* AgNbS3 (R3), R3 order with 75% unlike pairs: DFT (r2SCAN) energy relative to the R3c ordering -21.79 meV atom⁻¹